DFT results

Q: What does r2SCAN+rVV10 give for AlSe (P-6m2)?
A: The ΔE(VB1–VB2) is 0.90 eV.

Q: What does r2SCAN give for B4FeLu (No. 55)?
A: The highest spin moment in any atom-centred sphere is 1.42 μ_B, the mean spin splitting ⟨ΔEs⟩ of the filled bands (topmost 1 eV) is 0.045 eV, the avg. spin splitting (CBM to CBM + 1 eV) is 0.038 eV and the relative energy of the lowest-lying non-altermagnetic spin structure (lowest altermagnet taken as zero) is 2.6 meV per magnetic atom.

Q: What does r2SCAN+rVV10 give for ordered Cs0.5K0.375Li0.125Br (No. 166)?
A: The in-plane electron effective mass m*ab is 0.40 m₀ and the me* along c is 0.41 m₀.

Task: estimate the r2SCAN result for C2Hf4MgSn (No. 187).
Answer: formation enthalpy -0.69 eV per atom

Q: What does r2SCAN give for As3AuHfLa (No. 11)?
A: The interband contribution to ε2 at 0.5 eV is 33, the interband contribution to ε2 at 0.75 eV is 24, the interband contribution to ε2 at 1 eV is 14, the interband contribution to ε2 at 1.25 eV is 9.5, the interband contribution to ε2 at 1.5 eV is 9.4 and the interband contribution to ε2 at 2 eV is 13.

Q: What does r2SCAN give for Cu6NbSe8V (No. 111)?
A: The mean Bader effective charge QB of Cu is 0.37 e, the mean Bader effective charge QB of Nb is 1.54 e, the mean Bader effective charge QB of V is 1.36 e and the mean Bader effective charge QB of Se is -0.64 e.

Task: estimate the r2SCAN result for AgIr3La2Sb4 (No. 115).
Answer: free-carrier plasma frequency 3.70 eV, square root of the mean-square Fermi velocity 5.21 ×10⁵ m/s, product of electrical resistivity ρ and carrier mean free path λ 19.7 ×10⁻¹⁶ Ω m², smallest intraband plasma frequency 2.11 eV, maximum Drude plasma frequency 4.28 eV and resistivity–mean free path product along the best axis 14.9 ×10⁻¹⁶ Ω m²

Task: estimate the r2SCAN result for Ir2LaNi (No. 166).
Answer: modulus of rigidity 64.9 GPa, modulus of elasticity in tension 174 GPa, Poisson's ratio (μ) 0.34, density 13.9 g cm⁻³, bulk modulus of elasticity 184 GPa and AU 0.21

Q: What does r2SCAN give for CTeZr2 (No. 194)?
A: The average volume per atom is 18.2 Å³/atom.

Q: What does HSE06 give for Ba2MoO6Sm (No. 2) (remark: 4f moments left out)?
A: The magnitude of the largest Mo magnetic moment within atomic spheres is 0.50 μ_B.

Task: estimate the r2SCAN result for Al5Mn2Zr (No. 139).
Answer: magnetic moment per atom 0.70 μ_B/atom

Task: estimate the r2SCAN+rVV10 result for Cd(BrO3)2·2H2O (No. 19).
Answer: per-atom electron population of the occupied O(2p) states 4.8 and O 2p-band center vs. VBM (occupied states) -2.41 eV

Task: estimate the r2SCAN result for GaLa2Sn (No. 38).
Answer: real part of the dielectric function at 633 nm 7.5 and ε″(633 nm) 18

Task: estimate the r2SCAN result for TiNbB2 (Amm2).
Answer: maximum ρλ over the transport axes 19.0 ×10⁻¹⁶ Ω m²

Task: estimate the r2SCAN result for Mg5GaAl2 (Cmcm).
Answer: Ga 4s partial density of states at the Fermi level per eV per Ga atom 0.11, Ga 4p partial density of states at the Fermi level per eV per Ga atom 0.38 and Al 3p partial density of states at the Fermi level per eV per Al atom 0.42

Q: What does r2SCAN give for Cu3LaSc (No. 63)?
A: The La 5d partial density of states at the Fermi level per eV per La atom is 1.09, the La 4f partial density of states at the Fermi level per eV per La atom is 0.13, the Sc 3d partial density of states at the Fermi level per eV per Sc atom is 1.53 and the Cu 3d partial density of states at the Fermi level per eV per Cu atom is 0.082.

Task: estimate the r2SCAN+U result for Am3FeO6 (No. 36).
Answer: modulus of the Fe atomic spin moment with SO coupling 3.64 μ_B, modulus of the Am atomic spin moment with SO coupling 5.14 μ_B and total spin magnetic moment with spin-orbit coupling 12.54 μB per formula unit

Q: What does r2SCAN give for As6BaO24Zr4 (No. 148)?
A: The in-plane electron effective mass m*ab is 2.3 m₀ and the me* along c is 15 m₀.

Q: What does r2SCAN+U shifted to the HSE06 gap give for F6KMnRb2 (No. 87)?
A: The n∞ is 1.46, the high-frequency relative permittivity is 2.12, the real part of the complex refractive index at 589 nm is 1.47, the double refraction at long wavelengths is 0.043, the Δn at 589 nm is 0.046 and the Abbe number (νd) is 73.

Q: What does r2SCAN give for AgO7ScV2 (No. 5)?
A: The bulk modulus of elasticity is 90.9 GPa.

Task: estimate the r2SCAN result for La8AuGa2 (C2/m).
Answer: average Bader volume per La atom 30.1 Å^3, average Bader volume per Au atom 36.0 Å^3 and average Bader volume per Ga atom 33.7 Å^3

Task: estimate the r2SCAN result for AuCo2Ti (No. 123).
Answer: D(EF) with spin-orbit interaction 0.37 per eV per atom

Task: estimate the r2SCAN result for Au6CaGa3 (No. 1).
Answer: free-carrier plasma frequency 4.39 eV, square root of the mean-square Fermi velocity 7.11 ×10⁵ m/s, product of electrical resistivity ρ and carrier mean free path λ 19.3 ×10⁻¹⁶ Ω m², smallest intraband plasma frequency 3.79 eV, maximum Drude plasma frequency 4.88 eV and resistivity–mean free path product along the best axis 16.3 ×10⁻¹⁶ Ω m²

Q: What does r2SCAN+rVV10 give for Sc2SmTe6Tl3 (No. 12)?
A: The ΔE(VB1–VB2) is 0.91 eV.